At the optB86b-vdW level, HfNb3C2N2 (space group Pmmm) shows a theoretical E_gap of 0.0 eV. According to PBEsol+SOC, MgIr2In (space group Fm-3m) has a theoretical E_gap of 0.0 eV. At the HSE06 level, LiSr2CuO4 (space group P4/mmm) (remark: doubtful: two programs disagree under PBEsol) shows a theoretical E_gap of 1.9 eV. At the vdW-DF-cx level, CaCoOS (space group Cmc21) (+3% [010]/[100] shear strain) (remark: doubtful: the gap is so narrow that the bands may be crossed or inverted) shows a theoretical E_gap of 0.1 eV. At the LDA level, Sc3SiC (space group Pm-3m) shows a theoretical E_gap of 0.0 eV. At the HSE06 level, HgSnF6 (space group R-3) shows a theoretical E_gap of 4.4 eV. According to HSE06, Ti5VAu2 (space group P-4m2) has a theoretical E_gap of 0.0 eV. According to HSE12, Hf2Mo (space group Cmcm) (+1% uniaxial deformation along [010]) has a theoretical E_gap of 0.0 eV. According to r2SCAN+SOC, K3Sc3Se2STe3 (space group Cm) (+1.6% uniaxial deformation along [100]) has a theoretical E_gap of 1.0 eV. According to WC, TiCr2SiC4 (space group P3m1) has a theoretical E_gap of 0.0 eV. At the HSE06 level, Rh4Co (space group I4/m) shows a theoretical E_gap of 0.0 eV. At the DD-r2SCANH level, In3TeS2 (space group C2/m) shows a theoretical E_gap of 1.8 eV. At the GGA-PBEsol level, LuInSe2 (space group R3m) (-0.5% (0001) biaxial strain) (remark: doubtful: the gap is so narrow that the bands may be crossed or inverted) shows a theoretical E_gap of 0.1 eV. According to HSE06, Al3PSb2 (space group I-4m2) has a theoretical E_gap of 1.5 eV. At the MS-PBEl level, YZr2Ni (space group P4mm) shows a theoretical E_gap of 0.0 eV. At the r²SCAN level, HgMgZnS3 (space group Cm) shows a theoretical E_gap of 1.4 eV. According to DD-r2SCANH, Sr4Po3S (space group Pm-3m) has a theoretical E_gap of 3.0 eV. According to HSE06, Cs3At2IBr3Cl3 (space group Cm) has a theoretical E_gap of 2.9 eV. At the r2SCAN+D4 level, ZnPSeS2 (space group C2/m) shows a theoretical E_gap of 2.2 eV. At the rSCAN level, TiW2N3 (space group Cm) shows a theoretical E_gap of 0.0 eV. According to WC, SnGe4C (space group I-4m2) (at 1 GPa) has a theoretical E_gap of 0.0 eV. According to HSE06, TaW5 (space group Cmmm) (under 1.5 GPa pressure) has a theoretical E_gap of 0.0 eV. At the HSE12s level, Mg4Pt3AuGa2 (space group C2) (+3% (001) biaxial strain) shows a theoretical E_gap of 0.0 eV. According to r2SCAN50, NbCoSi (space group F-43m) (uniaxial ε_[111] = +4.5%, ε_⊥ = 0) has a theoretical E_gap of 3.5 eV.